Computed values

Task: estimate the PBEsol result for InAlPAs [Cm].
Answer: volume per atom 24.1 Å^3/atom

Task: estimate the PBEsol result for the (110) surface of rock-salt TiN [Fm-3m] (7.5 Å film).
Answer: E_vac − EF 2.88 eV
In the lab, TiN (Fm-3m) shows a work function of 3.74 eV.

Q: What does PBE+D3(BJ) give for a sheet of ZrMo3Se3Te5 [Pm] (1 layer)?
A: The average nearest-neighbor distance is 2.646 Å, the thickness excluding van der Waals radii is 10.70 Å, the cell parameter a is 3.439 Å and the b is 6.149 Å.

Q: What does SevenNet-l3i5 (machine-learned potential) give for the (100) surface of ZrO2 [P42/nmc] (9.1 Å film)?
A: The surface energy per unit area is 1.27 J/m².
When ZrO2 (tetragonal, P42/nmc) is measured, the mean surface energy is 0.9 J/m² (nanostructure, surface enthalpy, nanocrystalline samples, area from XRD crystallite size, oxide melt solution calorimetry).

Task: estimate the PBEsol result for a C dopant on an O site (site 1 of 3) in barium metatitanate [Pmm2] (+1.5% equibiaxial strain parallel to (100), C doping level 5.56%).
Answer: net magnetic moment of the simulation cell (spin only) 2 μ_B and max. atomic spin moment ms 0.686 μ_B

Q: What does LDA give for ScGaIn₂O₆ [R3]?
A: The ΔHf is -2.42 eV atom⁻¹.

Task: estimate the PET-MAD-S 1.6+D3(BJ) (machine-learned potential) result for the (11-20) face of AlBN₂ [R3m] (7.1 Å thick layer).
Answer: surface energy per unit area 1.61 J/m²

Task: estimate the PET-MAD-S 1.6 (machine-learned potential) result for In₂GaAl₃P₆ [P31m].
Answer: VRH shear modulus G 40.91 GPa, modulus of elasticity (Hill average) 103.9 GPa, highest Γ-point phonon frequency of the simulation cell 412.8 cm-1, mixing enthalpy with respect to P3m1 InAlP₂ and P3m1 GaAlP₂ -4.993 meV/atom, polycrystalline Poisson's ratio ν (Hill average) 0.269 and Vickers hardness predicted by an empirical model 6.177 GPa

Task: estimate the LDA result for AlB₃P₄ [P-43m] (remark: doubtful).
Answer: average ε∞ 9.991 and n_avg (long-wavelength limit, mean over directions) 3.161

Q: What does SCAN give for I substituting for Te in RhTe2 [Pa-3] (1 in 16)?
A: The average DOS within approximately ±0.4 eV of the Fermi level is 0.594 states/eV per atom.

Q: What does LDA give for a neutral Se-site vacancy (next to 3 Sb) in a sheet of GeSb₂Se₂Te₂ (28-atom supercell, elemental reference states) (remark: doubtful: it includes the strain energy of another functional's geometry)?
A: The ΔEf is 1.86 eV.

Task: estimate the LDA result for zinc-blende InP [F-43m].
Answer: VRH shear modulus G 34.10 GPa, modulus of elasticity (Hill average) 88.20 GPa, stiffness matrix element C11 101.0 GPa, stiffness matrix element C12 56.24 GPa, stiffness matrix element C44 45.20 GPa and polycrystalline Poisson's ratio ν (Hill average) 0.293
When it is measured, the shear modulus is 33 GPa, the Young's modulus is 86 GPa, the C11 is 102.2 GPa (single crystal, 298 K), the C12 is 57.6 GPa (cubic ZnS structure), the C44 is 46 GPa (cubic ZnS structure) and the Poisson's ratio is 0.36.

Q: What does LDA give for the (110) surface of chalcopyrite CuGaSe2 [I-42d] (3.9 Å film)?
A: The CBM depth below vacuum is 3.89 eV.
Measurements on CuGaSe2 (I-42d) find an electron affinity of 4 eV.

Task: estimate the PBEsol result for a Bi dopant on a Te site in Pb₃Se₂Te [P-3m1] (-1.5% biaxial strain in the (0001) plane (cubic {111}), 1 in 4 substituted).
Answer: calculated energy of the lowest unoccupied state relative to the highest occupied state 0.000 eV

Q: What does PBEsol give for Hf4CN3 [C2/m]?
A: The softest optical mode frequency at q = 0 (negative if unstable) is 123.8 cm-1.

Task: estimate the SevenNet-0 (machine-learned potential) result for Si substituting for Ga (site 2 of 2) in InGa2AlO6 [R3] (1 in 8).
Answer: substitution energy E_sub -1.67 eV

Q: What does MACE-MPA-0 (machine-learned potential) give for a neutral K-site vacancy in dipotassium selenide [I4/mmm] (+1.5% biaxial (001) strain, 24-atom supercell, K-rich conditions) (remark: doubtful)?
A: The ΔEf is 1.42 eV.

Task: estimate the PBE result for the (110) face of diamond (carbon) (slab thickness 5.0 Å, H-passivated).
Answer: CBM depth below vacuum 1.15 eV

Q: What does r2SCAN0 give for a neutral W-on-Se antisite (site 3 of 3) in W2SSe3 [P3m1] (24-atom cell) (remark: doubtful)?
A: The net magnetic moment of the simulation cell (spin only) is 0.500 μ_B and the max. atomic spin moment ms is 0.679 μ_B.

Q: What does PBEsol give for Sn substituting for Ga (site 1 of 2) in InGa2As3 [Cm] (under +0.8% of biaxial strain in the (10-10) plane ({211} on the underlying cubic axes), 12.5% Sn)?
A: The cell parameter a is 7.205 Å, the b is 4.137 Å, the unit cell dimension c is 10.17 Å, the ⟨dNN⟩ (dopant site, 4-fold coordination) is 2.651 Å and the relative change in volume per atom is 2.023 %.

Q: What does PBE give for Al substituting for Zn (site 2 of 3) in MgCd2Zn3O6 [P3m1] (1 in 9)?
A: The cell parameter a is 3.379 Å, the unit cell dimension c is 16.60 Å, the ⟨dNN⟩ (dopant site, 4-fold coordination) is 1.827 Å and the relative change in volume per atom is -0.993 %.

Q: What does PBEsol give for the (110) face of chalcopyrite copper indium selenide (12.2 Å thick layer)?
A: The CBM depth below vacuum is 4.55 eV.
When CuInSe2 (I-42d) is measured, the electron affinity is 4.6 eV.

Q: What does r2SCAN give for a neutral Ga-site vacancy (4-fold site) in inverse spinel magnesium gallium oxide [Imma] (calculated in a cell of 28 atoms)?
A: The net magnetic moment of the simulation cell (spin only) is 3 μ_B and the max. atomic spin moment ms is 0.679 μ_B.

Task: estimate the AM05 result for YScAl₂O₆ [R3].
Answer: volume per atom 10.6 Å^3/atom